First-principles data

crystal  system  functional  remark  result
Ta adatom on freestanding 1H-MoS₂ (monolayer) with a triple S-column vacancy around one ring  adsorbed state, 75-atom supercell of the sheet  r2SCAN+rVV10  -  highest occupied molecular orbital (HOMO) energy with respect to the vacuum on the atom's side of the sheet -5.46 eV; lowest unoccupied level relative to vacuum on the atom side -5.00 eV
individual Mn atom on a free-standing 1H-MoSe₂ membrane with a hole of one Mo atom and the six Se atoms bonded to it  adsorbed state, 74-atom supercell of the sheet  HSE06+rVV10 on r2SCAN+rVV10 geometries  -  highest occupied molecular orbital (HOMO) energy with respect to the vacuum on the atom's side of the sheet -5.66 eV; lowest unoccupied level relative to vacuum on the atom side -5.15 eV
Ta adatom on freestanding h-BN (monolayer) with a four-atom pore, made by removing one N and its three neighbours, with each of the 6 rim atoms capped by a single H  adsorbed state, 74-atom supercell of the sheet  HSE06+rVV10 on r2SCAN+rVV10 geometries  -  highest occupied molecular orbital (HOMO) energy with respect to the vacuum on the atom's side of the sheet -4.17 eV; lowest unoccupied level relative to vacuum on the atom side -2.29 eV
K adatom on free-standing single-layer hexagonal BN with a four-atom vacancy (one N plus its three nearest neighbours) and 6 O-substituted rim atoms  adsorbed state, 68-atom supercell of the sheet  HSE06+rVV10 on r2SCAN+rVV10 geometries  -  highest occupied molecular orbital (HOMO) energy with respect to the vacuum on the atom's side of the sheet -2.13 eV; lowest unoccupied level relative to vacuum on the atom side -1.78 eV
Mo (single atom) / free-standing pristine 1L 1T-PtS₂  adsorbed state, 48-atom supercell of the sheet  r2SCAN+rVV10  -  highest occupied molecular orbital (HOMO) energy with respect to the vacuum on the atom's side of the sheet -5.15 eV; lowest unoccupied level relative to vacuum on the atom side -4.73 eV
Sb (single atom) / free-standing pristine 1L InSe  adsorbed state, 64-atom supercell of the sheet  HSE06+rVV10 on r2SCAN+rVV10 geometries  -  highest occupied molecular orbital (HOMO) energy with respect to the vacuum on the atom's side of the sheet -5.72 eV; lowest unoccupied level relative to vacuum on the atom side -4.12 eV
one W adatom on free-standing monolayer 1H-MoS₂ with two S vacancies, one per face at the closest possible separation, under 2% biaxial tensile strain  adsorbed state, 79-atom supercell of the sheet  HSE06+rVV10 on r2SCAN+rVV10 geometries  -  highest occupied molecular orbital (HOMO) energy with respect to the vacuum on the atom's side of the sheet -5.75 eV; lowest unoccupied level relative to vacuum on the atom side -4.69 eV
one Ti atom on free-standing pristine monolayer 1T-PtSe2  where it lands, in a periodic sheet of 48 atoms  r2SCAN+rVV10  -  highest occupied molecular orbital (HOMO) energy with respect to the vacuum on the atom's side of the sheet -5.13 eV; lowest unoccupied level relative to vacuum on the atom side -4.57 eV
single Al atom on freestanding monolayer 1H-MoSe₂ with one Mo and three adjacent Se atoms removed from the upper face  adsorbed from above, 77-atom sheet supercell  HSE06+rVV10 on r2SCAN+rVV10 geometries  -  highest occupied molecular orbital (HOMO) energy with respect to the vacuum on the atom's side of the sheet -5.52 eV; lowest unoccupied level relative to vacuum on the atom side -4.75 eV
single Bi atom adsorbed on unsupported monolayer h-BN with an O-substituted B vacancy (3 rim sites occupied by O)  adsorbed state, 71-atom supercell of the sheet  r2SCAN+rVV10  -  highest occupied molecular orbital (HOMO) energy with respect to the vacuum on the atom's side of the sheet -5.14 eV; lowest unoccupied level relative to vacuum on the atom side -2.69 eV
Ru (single atom) / free-standing pristine 1L 1T-HfSe₂  adsorbed state, 48-atom supercell of the sheet  HSE06+rVV10 on r2SCAN+rVV10 geometries  -  highest occupied molecular orbital (HOMO) energy with respect to the vacuum on the atom's side of the sheet -5.81 eV; lowest unoccupied level relative to vacuum on the atom side -4.62 eV
Zn (single atom) / free-standing pristine 1L 1T-PtSe₂  adsorbed state, 48-atom supercell of the sheet  r2SCAN+rVV10  -  highest occupied molecular orbital (HOMO) energy with respect to the vacuum on the atom's side of the sheet -5.28 eV; lowest unoccupied level relative to vacuum on the atom side -4.15 eV
one Cu atom on free-standing monolayer 1H-WSe2 with a vacancy of one W and three of its Se neighbours (cut from the upper face)  where it lands from above, in a periodic sheet of 77 atoms  HSE06+rVV10 on r2SCAN+rVV10 geometries  -  highest occupied molecular orbital (HOMO) energy with respect to the vacuum on the atom's side of the sheet -5.38 eV; lowest unoccupied level relative to vacuum on the atom side -4.76 eV
Hf adatom on freestanding 1H-MoS₂ (monolayer) with a triple S-column vacancy around one ring  adsorbed state, 75-atom supercell of the sheet  r2SCAN+rVV10  -  highest occupied molecular orbital (HOMO) energy with respect to the vacuum on the atom's side of the sheet -5.41 eV; lowest unoccupied level relative to vacuum on the atom side -4.90 eV
Bi (single atom) / free-standing pristine 1L InSe  adsorbed state, 64-atom supercell of the sheet  r2SCAN+rVV10  -  highest occupied molecular orbital (HOMO) energy with respect to the vacuum on the atom's side of the sheet -5.28 eV; lowest unoccupied level relative to vacuum on the atom side -4.16 eV
single Pb atom on free-standing ML 1T-PtS₂ with a top-bottom S vacancy pair at the shortest possible separation  adsorbed state, 46-atom supercell of the sheet  r2SCAN+rVV10  -  highest occupied molecular orbital (HOMO) energy with respect to the vacuum on the atom's side of the sheet -5.52 eV; lowest unoccupied level relative to vacuum on the atom side -5.02 eV
Pd adatom on free-standing single-layer 1H-MoS₂ with a 21.8° tilt boundary of 5- and 7-fold rings containing Mo-Mo bonds  adsorbed state, 120-atom supercell of the sheet  HSE06+rVV10 on r2SCAN+rVV10 geometries  the cell has a second, opposite boundary  highest occupied molecular orbital (HOMO) energy with respect to the vacuum on the atom's side of the sheet -5.74 eV; lowest unoccupied level relative to vacuum on the atom side -5.12 eV
single Cu adatom on a free-standing h-BN monolayer containing a single B vacancy  adsorbed state, 71-atom supercell of the sheet  r2SCAN+rVV10  -  highest occupied molecular orbital (HOMO) energy with respect to the vacuum on the atom's side of the sheet -5.79 eV; lowest unoccupied level relative to vacuum on the atom side -4.34 eV
Al adatom on freestanding pristine h-BN monolayer, biaxially stretched by 4%  adsorbed state, 72-atom supercell of the sheet  r2SCAN+rVV10  -  highest occupied molecular orbital (HOMO) energy with respect to the vacuum on the atom's side of the sheet -3.42 eV; lowest unoccupied level relative to vacuum on the atom side -2.50 eV
free-standing pristine monolayer h-BN, at 4% biaxial tension  -  HSE06+rVV10 on r2SCAN+rVV10 geometries  -  HOMO level (vacuum level = 0) -6.73 eV; LUMO energy relative to the vacuum level -1.08 eV
one Rh adatom on free-standing monolayer 1H-MoS₂ with two S vacancies, one per face at the closest possible separation, under 6% biaxial tensile strain  adsorbed state, 79-atom supercell of the sheet  r2SCAN+rVV10  -  highest occupied molecular orbital (HOMO) energy with respect to the vacuum on the atom's side of the sheet -5.79 eV; lowest unoccupied level relative to vacuum on the atom side -5.45 eV
single Ag atom on freestanding monolayer 1H-MoS₂ with one Mo and three adjacent S atoms removed from the upper face  adsorbed from above, 77-atom sheet supercell  HSE06+rVV10 on r2SCAN+rVV10 geometries  -  highest occupied molecular orbital (HOMO) energy with respect to the vacuum on the atom's side of the sheet -5.89 eV; lowest unoccupied level relative to vacuum on the atom side -4.90 eV
free-standing pristine monolayer 1H-MoS2  -  HSE06+rVV10 on r2SCAN+rVV10 geometries  -  HOMO level (vacuum level = 0) -6.45 eV; LUMO energy relative to the vacuum level -4.27 eV
one Rh atom on a freestanding ML h-BN membrane with a double-vacancy (DV) defect  adsorbed state, 70-atom supercell of the sheet  r2SCAN+rVV10  -  highest occupied molecular orbital (HOMO) energy with respect to the vacuum on the atom's side of the sheet -4.90 eV; lowest unoccupied level relative to vacuum on the atom side -4.02 eV